DFT-r2SCAN predicts that the tetragonal SrMnGe (1 0 0) surface in P4/nmm (6.0 Å thick film) has an electron work function of 2.8 eV.

HSEsol gives Sc9Ni3PtAu5 in Cm (close pair) (remark: doubtful: it includes the strain energy of another functional's geometry) a pair binding energy (negative = bound) of 0.005 eV.